According to HSE06 hybrid DFT, monoclinic Fe4Pt3Co (space group C2/m) (remark: doubtful: it includes the strain energy of another functional's geometry) has an enthalpy of formation of -0.4 eV/atom.
At the r2SCAN meta-GGA level, RuZr5N5 (space group C2/m) (-1.5% uniaxial strain along [100]) shows a volume per atom of 13 Å³ per atom.
At the revPBE0 level, C2H6Cl5TaTe (space group Cmc21) (+3.6% shear strain between [010] and [001]) shows a theoretical lowest direct bandgap of 3.569 eV.
According to DFT (PBEsol), monoclinic K2YBiS4 (space group P2/m) (remark: without LO-TO splitting) has a highest optical phonon frequency at Γ of 262 cm⁻¹.
At the r2SCAN+D3(BJ) level, monoclinic ordered Bi2S0.5Se0.5Te2 (space group Cm) shows a volume per atom of 32 Å³ per atom.
According to r2SCAN meta-GGA, monoclinic InGa6P4Sb3 (space group Cm) (uniaxial [010] strain of +0.5%) has an absorption edge at α = 10 μm⁻¹ of 1.991 eV, a reflectance R at λ = 589 nm of 38.80 %, a refractive index at 589 nm of 4.206, an optical extinction coefficient at a wavelength of 589 nm of 0.623, a refractive index at 193 nm of 1.113 and an optical extinction coefficient at a wavelength of 193 nm of 2.606.
According to HSE06 hybrid DFT, tetragonal Ti2Fe2Ir2SnAl (space group P-4m2) (uniaxial [110] strain of -3%) has a volume per atom of 14 Å³ per atom.
At the PET-OMat-S (machine-learned potential) level, trigonal Cd2Zn4SeTe5 (space group P3m1) shows an elastic stiffness c44 of 15.49 GPa, a Poisson's ratio (Voigt–Reuss–Hill average) of 0.306, a longitudinal wave velocity of the polycrystalline aggregate of 3.404 km/s, a polycrystalline transverse sound velocity of 1.799 km/s and a ΘD (elastic) of 191.1 K.